Within r2SCAN+rVV10, for the best-conducting or the mean polarisation, the thallium tin selenide TlSn2Se3 in No. 164 (remark: above a zero of ε1 at 1.01 eV that is too damped to count) is found to have a ħω_p of the lowest plasmon (most conductive polarisation or polarisation average) of 14.94 eV.
Ca2Cu12Zn5 intermetallic in No. 166 was studied in r2SCAN, for the best-conducting or the mean polarisation, where its ħω_p of the lowest plasmon (most conductive polarisation or polarisation average) equals 11.35 eV.